Computed values

compound & space group & method & result & observed \\
\hline
Mn$_{2}$NiCuAs$_{2}$ & P-4m2 & DFT-r2SCAN & bulk modulus K 113 GPa & - \\
Li$_{7}$Cd$_{4}$Al$_{2}$P$_{7}$ & P1 & DFT-r2SCAN & bulk modulus K 60 GPa & - \\
LuAsTe & Pnma & DFT-r2SCAN & mass density 8.64 g/cm³; cohesive energy per atom 4.37 eV per atom & - \\
plumbous oxide (PbO) & Pmn2$_{1}$ & r2SCAN+rVV10 & ΔE$_{f}$ -1.2 eV per atom & PbO (phase not stated): formation enthalpy = -217.32 kJ/mol (298.15 K) \\